hydroxylated α-cristobalite SiO₂(101) (single silanols, 4.9 OH/nm²), band of the antisymmetric Hf-O stretch of OH bonded to Hf (one mode per cell) at the reacting site before the step Hf-O-H* + Zr(NMe2)4 → Hf-O-Zr(NMe2)3* + HNMe2 (earlier: HfCl4 binds at O-H and loses Cl as HCl, then H2O replaces the grafted group's Cl with OH, releasing HCl (three times)), lateral cell size 1.6 nm²; r2SCAN+rVV10 (remark: not checked against measurements; less sure, as it couples to atoms that were held); infrared intensity I⊥ (per cell, field perpendicular to the surface plane): 0.8 km/mol
wurtzite BeO (space group P63mc), Ga migration by the interstitial mechanism, path: the lowest for long-range travel within one plane, charge +3; r2SCAN (remark: not checked against measurements); barrier height for migration: 2.12 eV; migration volume (positive if pressure raises the barrier): 2.0 Å3; strain derivative of the migration barrier for biaxial strain in the (001) plane (tensile positive): -10 meV/%; lower limit over orientations of the slope of hopping barrier versus tensile strain, uniaxial loading along [100]: -13 meV/%; highest change in migration barrier per unit tensile strain over all orientations, uniaxial stress along [100]: 15 meV/%
reaction CH₃CH(CH₃)OH* → CH₃CH(CH₂)OH* + H* on Ir(111) precovered with 1.9 hfac per nm², 1.61 nm² cell, hfac: hexafluoroacetylacetonate; harmonic transition-state theory on r2SCAN+rVV10//rev-vdW-DF2 (remark: the same calculation in rev-vdW-DF2 missed its lab check on clean surfaces' barriers; may be too fast, as any rise to the separated fragments isn't counted); log10(kf/s⁻¹) at 200 °C: 7.9; log10(kf/s⁻¹) at 300 °C: 8.7; log10(kf/s⁻¹) at 400 °C: 9.4
Al diffusion along the coincidence interface of Ru(0001) with O-terminated α-quartz SiO2(0001), matched at 13:4 surface cells, rotated by 13.9°, SiO2 strained by -0.9% and -0.9%; RPBE (remark: the same calculation in r2SCAN missed its lab check; an idealized interface); energy penalty for substitutional occupancy by Al relative to its most stable state there: 0.93 eV; ΔE_int for Al (interstitial or interstitialcy, relative to the most stable Al state there): 0.00 eV
SiH3CH3 adsorbed on Si-terminated TaSi2(10-12) precovered with 3.9 N(CH3)2 per nm², 1.53 nm² cell; optB88-vdW//rev-vdW-DF2 (remark: the same calculation in rev-vdW-DF2 missed its lab check on clean surfaces; an adsorbed state may be short-lived); Ead (negative = bound): -0.38 eV
gas-phase dissociation NbF4(OtBu)⁻ → NbF3(OtBu) + F⁻; ωB97M-V//ωB97X-D3(BJ) (remark: not checked against measurements); E_diss at 0 K: 3.54 eV
non-polar orthorhombic (Pbcn) ZrO2 with Se on 3.12% of the anion sites, stress-free, Zr32O62Se2 cell; PBEsol (remark: not checked against measurements); calculated electronic band gap (counting any defect levels): 3.03 eV
CH₃CH₂I* dissociation to CH₂CH₂I* and H* on the Rh(111) surface with 1.9 preadsorbed EtCp ligands per nm², simulation cell of 1.57 nm² in the surface plane; optB88-vdW//rev-vdW-DF2 (remark: the same calculation in rev-vdW-DF2 missed its lab check on clean surfaces' barriers; the barrier may be too high, as the path starts above the reactants' lowest state; only an estimate, as no saddle converged; a reactant or product has no intact minimum; further bonds break past the saddle); Ea from the adsorbed reactant: 1.10 eV
gas-phase dissociation triaz → (CH3)2CHNN + NiPr, parent molecule: the neutral radical of the 1,3-diisopropyltriazenido ligand; CCSD(T)//ωB97X-D3(BJ) (remark: not checked against measurements); BDE at 0 K: 1.71 eV
zinc-blende GaSb (space group F-43m), K on Ga's site; r2SCAN+rVV10 with HSE06 band edges (remark: an unsure finite-size correction; spin-orbit coupling matters here, and is left out; a charge may not be stable; not converged with the cell's size); acceptor ionization energy (0/-): 0.39 eV; E_CBM - E(0/-): 0.49 eV
H_i defect in amorphous In-Sc oxide, cation ratio In:Sc = 5:1, hydrogen forming a hydroxyl on oxygen bound to In, Sc and In at 2.14, 2.30 and 2.36 Å, closest other O 1.61 Å from H, charge state -1; r2SCAN (remark: a learned potential made the glass; this method's wavenumbers just missed their lab check); ν_O-H (harmonic): 3078 cm-1; O-H bond length: 0.994 Å; net Bader charge of H: 0.60 e
cubic gallium arsenide (GaAs) (space group F-43m), manganese on a gallium site at an antiphase domain boundary lying on (110), slid along the fault plane from the ideal geometry, net charge -1, vs. the equivalent bulk site; PBEsol on rescaled r2SCAN geometries (VASP) (remark: not checked against measurements; the reference site may not be converged); E_site at d = 0.9 Å from the fault center (neighbors: 1 Ga, 3 As): 0.366 eV; site energy at 3.0 Å from the fault center with 4 As neighbors: -0.084 eV
bare m-ZrO₂(-111) surface, ordered monolayer of the sulfonic acid C4H10O3S (R-SO3H → RSO3* + H*, R = butyl, H* on a surface anion); r2SCAN+rVV10 on rev-vdW-DF2 geometries (remark: this kind of calculation missed its lab check); packing density with the lower energy per molecule (2.25 vs. 4.51): 2.25 molecules/nm²
2H-WSe₂, Cl-P pair (ClSe–PSe), 2H polytype, at the measured lattice, charge 0, C3v symmetry, atom: the defect's P, with 3 W as neighbours; r2SCAN; Einstein wavenumber ν̃_E in the stiffest direction with the remaining atoms held fixed: 365 cm-1; single-atom vibrational frequency along the axis of intermediate stiffness with all other atoms frozen: 332 cm-1; single-atom vibrational frequency in the softest direction with all other atoms frozen: 327 cm-1
formation of [Ni(C₁₀H₁₂N₂O₈)(H₂O)]²⁻ and H⁺ from [Ni(C₁₀H₁₃N₂O₈)]⁻ and H₂O in water, ligand, in any protonation state: ethylenediaminetetraacetate; ωB97M-V/SMD//B3LYP-D4 with no outer waters and a literature proton hydration energy (remark: this method missed its lab check; the method's mean absolute error on like measurements is 4.1 log units; a species may have a lower form); −log₁₀ Ka (T = 25 °C): 3.6; standard Gibbs free energy of reaction at 25 °C: 20.5 kJ mol⁻¹
hexagonal tungsten carbide (WC) (space group P-6m2), WC structure, under uniaxial compressive stress along [10-10]; r2SCAN; (V − V0)/V0 at 12% strain in compression: -6.1 %; (V − V0)/V0 at 14% strain in compression: -6.8 %
gaseous SbCl2(NHtBu), name: (tert-butylamido)dichloroantimony; PBE0-D3(BJ)//ωB97X-D3(BJ) (remark: not checked against measurements); first vertical ionization energy: 8.87 eV; electron affinity (adiabatic): 1.48 eV; vertical detachment energy (VDE) of the anion: 2.79 eV
amorphous-phase InGaZnO₄, hydroxyl's O at interstitial H (charge +1); r2SCAN (remark: such values missed their lab check; a learned potential made the glass; some sites aren't minima in HSE06; some sites include a lasting rearrangement of the glass); mean absolute value of C_Q(O-17) over the 4 sites bonded to 2 In: 6.65 MHz; average absolute ¹⁷O quadrupole coupling constant C_Q for the 7 sites where O is bonded to 2 In and 1 Ga: 5.37 MHz; average absolute ¹⁷O quadrupole coupling constant C_Q for the 9 sites where O is bonded to 1 In and 1 Ga: 5.86 MHz
2×1-reconstructed Si₀.₅Ge₀.₅(100) with one H on each dimer atom, modified by H-to-Cl replacement at 0.8 per nm², recoil ejection of Cl from the surface, chlorine at the very top of the slab, attached through 1 Cl–Si bond, recoiling perpendicularly outward, 0 K, 1.22 nm² cell; RPBE on r2SCAN geometries (remark: not checked against measurements); neutral Cl removal energy at frozen geometry: 3.94 eV
ordered Hf₀.₅Zr₀.₅O₂ (space group P-1), Mn interstitial defect (Mnᵢ), chemically ordered alloy; HSE06 (remark: a lower state may be missing; this method missed its lab check on levels); zero-phonon energy for electron capture at a centre of charge +3: 3.21 eV; Franck–Condon relaxation energy on electron trapping by the +3 charge state: 1.16 eV; PL band maximum ħω_max for radiative capture of a CBM electron in charge state +3: 2.04 eV; emission FWHM at room temperature for electron capture in charge state +3: 0.69 eV
bare hexagonal La₂O₃(0001) surface, surface O atom (bonded to O and 3 La; 2.3 Å below the adsorbate-free surface's top heavy atom; one of 2 alike) beside reacted H2O2 (split into 2 × OH (on La)), θ = 0.83 nm⁻²; r2SCAN+rVV10 (remark: other products may be lower); interatomic distance between bonded O atoms: 1.46 Å; smallest bonded O–La distance: 2.50 Å; longest O-La bond distance: 2.61 Å
V_SiH_4 complex near the SiO₂/Si₀.₇₅Ge₀.₂₅(001) interface with the Si₀.₇₅Ge₀.₂₅ strained to Si, 3.5 angstroms inside the Si₀.₇₅Ge₀.₂₅ from interface 1; r2SCAN (remark: one site in one model; this method missed its lab check); bond length Si-H (q = 0): 1.470 Å; Si-H stretch harmonic vibrational frequency in the 0 charge state: 2292 cm-1; anharmonically corrected Si-H stretching frequency, q = 0: 2220 cm-1; harmonic Si–D stretching frequency, charge state 0: 1649 cm-1; anharmonic ν(Si-D), q = 0: 1612 cm-1
H-containing amorphous SiBCN (8 at.% H, simulated as Si₂₈B₂₄N₅₄C₈H₁₀), reaction B-C + CH3OH → B-OCH3 + H-C of one molecule with one B-C bond, attack on B bonded to 2 N and 1 C, at one 1.65 Å bond chosen for a low-energy TS, the leaving C linked to 3 B and 1 Si with angles of 103°, 113° and 117° to that bond; PBE0-D3(BJ) on r2SCAN+rVV10 geometries (remark: the glass is a bond-switching model; this glass's gap and easiest reactions may be those of defects); calculated Eg(Γ) before the molecule arrives: 4.09 eV; calculated zone-center band gap of the supercell with the intact molecule next to the reaction site: 4.52 eV; calculated HOMO–LUMO gap of the transition-state cell at Γ: 4.46 eV; calculated zone-centre energy gap of the cell at the product geometry: 4.17 eV
the aqueous equilibrium [Sr(C5H7O2)(H2O)6]⁺ ⇌ [Sr(C5H7O2)(OH)(H2O)5] + H⁺, ligand, in any protonation state: acetylacetonate; r2SCAN-D4/SMD//B3LYP-D4 with no outer waters and a literature proton hydration energy (remark: the same calculation in ωB97M-V/SMD missed its lab check; the method's mean absolute error on like measurements is 4.0 log units); −log₁₀ Ka (T = 25 °C): 17.2
amorphous In-Ga-O with In:Ga = 1:1, In atom (with a share of the trapped electrons; neighbours O at 2.14, 2.23 and 2.24 Å; nearest metal In at 2.93 Å; 2.0 Å from the defect) at an O vacancy with one H 3.7 Å away (charge -1; as H on metal; the missing O was bonded to 1 In and 2 Ga; the metals nearest to the vacant site are In at 1.5 Å, In at 2.0 Å, In at 2.4 Å, In at 3.3 Å and Ga at 3.3 Å); r2SCAN ΔSCF (remark: not checked against measurements; a learned potential made the glass; it may ionize in a larger cell; metals trap two of the electrons, and in HSE06 such forms are almost never as stable as charge +1; without the cell's charged background, about 0.2 eV higher per unit of positive charge); XPS chemical shift ΔEb of the In 3d level relative to its mean in the defect-free film: -0.67 eV
SiC (space group P63mc), W on Si's site at the Si core of the basal 90° Shockley partial, 4H polytype, Burgers vector 1/3⟨1-100⟩, line along ⟨11-20⟩, glide plane (0001), core structure: glide set, with the double-period reconstruction, one defect per 12.3 Å of line; HSE06 on r2SCAN geometries (remark: not checked against measurements); ground-state charge of the core-segregated defect with EF at the middle of the band gap: 0.00 e; ground-state charge of the defect in bulk material away from the dislocation, EF at the middle of the band gap: 1 e; charge transition level ε(+2/+1) at the dislocation core, relative to the bulk VBM: 0.67 eV; charge transition level ε(+1/0) at the dislocation core, relative to the bulk VBM: 1.56 eV; charge transition level ε(0/-1) at the dislocation core, relative to the bulk VBM: 2.74 eV; ε(+2/+1) − E_VBM in the bulk: 1.03 eV
TiN(111), with a full layer of O in the places of the next N, and H on one O in three, surface Ti atom (bonded to 3 O and 3 N, and to C of the adsorbate; 0.9 Å below the adsorbate-free surface's top heavy atom) beside intact adsorbed CF2, coverage 1.08 per nm²; r2SCAN ΔSCF on r2SCAN+rVV10 geometries (remark: its lab check passed, but had no case like this; an idealized termination; at best metastable, as a reacted form is lower); XPS chemical shift of Ti 2p3/2 from the substrate component: 0.23 eV; initial-state component of the Ti 2p3/2 binding energy shift with respect to the substrate line: 0.44 eV; Ti 2p3/2 XPS shift due to final-state effects, measured from the substrate's own peak: -0.21 eV
cleavage of the Zr-O bond in ZrF₃-OSi(OH)₃ (a model cluster for Zr silicate) by aqueous H₃PO₄, 3 additional explicit water molecules, 1 M etchant, pathway in which the metal first binds the incoming group; ωB97M-V/SMD//B3LYP-D4 (remark: this method missed its lab check; includes the metal's uptake of water; the metal may hold too few waters; forms with a further bridge, which can be much lower, were left out); relative electronic energy of the product complex (separated reactants set to zero): -154.5 kJ mol⁻¹
Si-I, Al-Au pair (AlSi–AuSi), charge 0, spin 1, about C3v symmetry, nucleus: Si with 4 Si at 2.35 to 2.36 Å, 5.94 Å from the atom with the most spin, mean of 6 alike; PBEsol on HSE06 geometries (remark: the ground state is unsure; the isotropic part lacks core polarization); Fermi-contact hyperfine coupling a for silicon-29: -7.97 MHz; ²⁹Si anisotropic hyperfine parameter b (with A∥ = a + 2b): -2.03 MHz
O vacancy with added 2 F near the interface of SiO2 on Si(001) (model 3), 0.3 Å from interface 1 on the Si side; HSE06 (remark: one site in one model; includes a wider rearrangement of the stack; not checked against measurements); Eb relative to 2 free F atoms (positive if bound), at fixed charge q = 0: 9.51 eV; binding energy relative to 2 atomic F (positive if bound), EF = 0 at the Si VBM: 9.51 eV; energy to remove 2 F atoms to the free-atom limit, Fermi level at the Si midgap: 9.51 eV; binding energy relative to 2 free F atoms (positive if bound), Fermi level at the CBM of Si: 9.51 eV
monoclinic HfO₂ (space group P2₁/c), F-Nb pair (FO–NbHf), charge -1, spin 1/2, on the O site with 3 Hf at a mean 2.08 Å, about C1 symmetry, nucleus: Nb with 6 O at 2.10 to 2.28 Å and 1 F at 2.24 Å, part of the defect and with the most spin; r2SCAN on HSE06 geometries (remark: not checked against measurements; this charge is never the stable one; the sign means little, as η is near 1); CQ(⁹³Nb): 29.1 MHz
CH₃CH(CH₃)OH* → CH₃C(CH₃)OH* + H* on Ru(0001) at a p-cymene precoverage of 0.6 nm⁻², 1.59 nm² cell, cymene: p-cymene; r2SCAN+rVV10//rev-vdW-DF2 (remark: the same calculation in rev-vdW-DF2 missed its lab check on clean surfaces' barriers; any barrier to entering the layer is left out); apparent activation barrier, referenced to the gas-phase reactant: -0.20 eV